Computed values

Q: What does LAK give for KGaOTe (space group Pmm2) (remark: doubtful: the k-mesh, or the interpolation on it, may be too coarse)?
A: The electronic DOS in a window of about ±0.4 eV centered on the Fermi energy is 0.164 states/eV per atom.

Task: estimate the GGA-PBEsol result for Ni6MnBi (space group Fm-3m) (1 + 1 superlattice).
Answer: electronic DOS in a window of about ±0.4 eV centered on the Fermi energy 0.928 states/eV per atom, spin polarization near the Fermi level 6.35 % and largest single-site spin moment (m_max) 3.446 Bohr magnetons

Task: estimate the PBEsol+D3(BJ) result for MgAu2Ga (space group P6_3/mmc).
Answer: electronic DOS in a window of about ±0.4 eV centered on the Fermi energy 0.213 states/eV per atom

Q: What does r²SCAN give for CrMoP2 (space group P-3m1) (1 + 1 superlattice)?
A: The electronic DOS in a window of about ±0.4 eV centered on the Fermi energy is 0.504 states/eV per atom.

Task: estimate the HISS result for MoRuSi (space group Pnma).
Answer: electronic DOS in a window of about ±0.4 eV centered on the Fermi energy 0.307 states/eV per atom

Q: What does HSE give for IrPtSi2 (space group Pmc21) (1 + 1 superlattice)?
A: The electronic DOS in a window of about ±0.4 eV centered on the Fermi energy is 0.111 states/eV per atom.

Task: estimate the GGA-PBEsol result for YCu2Ni2In (space group Imm2) (1 + 1 superlattice).
Answer: electronic DOS in a window of about ±0.4 eV centered on the Fermi energy 0.619 states/eV per atom

Q: What does HISS+SOC give for Ir2Pb3 (space group P-3m1)?
A: The electronic DOS in a window of about ±0.4 eV centered on the Fermi energy is 0.423 states/eV per atom.